{"compound": "CoRhZnGe", "space_group": "F4̄3m", "method": "r²SCAN + spin-orbit coupling", "orbital moment μ_L of Co for spins parallel to the c axis [μB]": 0.038, "orbital moment μ_L of Co for spins parallel to the a axis [μB]": 0.050}
{"compound": "Sc2CrInC", "space_group": "P4/mmm", "method": "r²SCAN + spin-orbit coupling", "orbital moment μ_L of Cr for spins parallel to the c axis [μB]": -0.015, "orbital moment μ_L of Cr for spins parallel to the a axis [μB]": -0.018}
{"compound": "CoRhPd", "space_group": "I4mm", "method": "r²SCAN + spin-orbit coupling", "orbital moment μ_L of Rh for spins parallel to the c axis [μB]": 0.063, "orbital moment μ_L of Pd for spins parallel to the c axis [μB]": 0.037, "orbital moment μ_L of Rh for spins parallel to the a axis [μB]": 0.076, "orbital moment μ_L of Pd for spins parallel to the a axis [μB]": 0.037}
{"compound": "HfCoRhPt", "space_group": "Pmmm", "method": "r²SCAN + spin-orbit coupling", "Rh orbital magnetic moment (spin quantization axis along b) [μB]": 0.025, "Pt orbital magnetic moment (spin quantization axis along b) [μB]": 0.008, "orbital moment μ_L of Hf for spins parallel to the c axis [μB]": -0.011}
{"compound": "V2MnCo9", "space_group": "P4/mmm", "method": "r²SCAN + spin-orbit coupling", "orbital moment μ_L of V for spins parallel to the c axis [μB]": -0.020, "orbital moment μ_L of Mn for spins parallel to the c axis [μB]": 0.015, "orbital moment μ_L of Mn for spins parallel to the a axis [μB]": 0.017}
{"compound": "Sc2HfCo3", "space_group": "P-3m1", "method": "r²SCAN + spin-orbit coupling", "orbital moment μ_L of Hf for spins parallel to the c axis [μB]": -0.001}
{"compound": "CaNbVIr2", "space_group": "I-4m2", "method": "r²SCAN + spin-orbit coupling", "orbital moment μ_L of Ir for spins parallel to the c axis [μB]": 0.012, "orbital moment μ_L of Ir for spins parallel to the a axis [μB]": 0.010}
{"compound": "V₃Ni₄Si₄", "space_group": "Immm", "method": "r²SCAN + spin-orbit coupling", "Ni orbital moment for magnetization along [1 0 −0.31] [μB]": 0.004}
{"compound": "FeCo2NiN", "space_group": "P4/mmm", "method": "r²SCAN + spin-orbit coupling", "orbital moment μ_L of Fe for spins parallel to the c axis [μB]": 0.058, "orbital moment μ_L of Co for spins parallel to the c axis [μB]": 0.041, "orbital moment μ_L of Fe for spins parallel to the a axis [μB]": 0.041}
{"compound": "Cs₂GdYO₄", "space_group": "P3̄m1", "method": "r²SCAN + spin-orbit coupling", "orbital moment μ_L of Gd for spins parallel to the a axis [μB]": 0.016, "Gd orbital moment for magnetization along [0.09 0.18 1] [μB]": 0.018}
{"compound": "Y₂Mn₃Al", "space_group": "R3̄m", "method": "r²SCAN + spin-orbit coupling", "Y orbital moment for magnetization along [0.16 0.32 1] [μB]": -0.002, "Mn orbital moment for magnetization along [0.16 0.32 1] [μB]": 0.004, "Y orbital moment for magnetization along [0.50 1 −0.04] [μB]": -0.004, "Mn orbital moment for magnetization along [0.50 1 −0.04] [μB]": 0.004}
{"compound": "CrFe2B4", "space_group": "Immm", "method": "r²SCAN + spin-orbit coupling", "orbital moment μ_L of Cr for spins parallel to the a axis [μB]": -0.005, "orbital moment μ_L of Fe for spins parallel to the a axis [μB]": 0.032, "Fe orbital magnetic moment (spin quantization axis along b) [μB]": 0.018}
{"compound": "FeCo7Rh2", "space_group": "P-1", "method": "r²SCAN + spin-orbit coupling", "Fe orbital moment for magnetization along [0.88 1 0.43] [μB]": 0.059, "Rh orbital moment for magnetization along [0.88 1 0.43] [μB]": 0.056, "Fe orbital moment for magnetization along [1 −0.88 0.55] [μB]": 0.061, "Rh orbital moment for magnetization along [1 −0.88 0.55] [μB]": 0.055}
{"compound": "V2Co3Al", "space_group": "Cmmm", "method": "r²SCAN + spin-orbit coupling", "orbital moment μ_L of V for spins parallel to the a axis [μB]": 0.002, "V orbital magnetic moment (spin quantization axis along b) [μB]": 0.001}
{"compound": "VNi7As2", "space_group": "I4/mmm", "method": "r²SCAN + spin-orbit coupling", "orbital moment μ_L of V for spins parallel to the a axis [μB]": 0.003}
{"compound": "IrPdPt₆", "space_group": "P4/mmm", "method": "r²SCAN + spin-orbit coupling", "orbital moment μ_L of Ir for spins parallel to the c axis [μB]": 0.080, "orbital moment μ_L of Pd for spins parallel to the c axis [μB]": -0.002, "m_orb(Ir) for M ∥ [110] [μB]": 0.098, "m_orb(Pd) for M ∥ [110] [μB]": -0.015}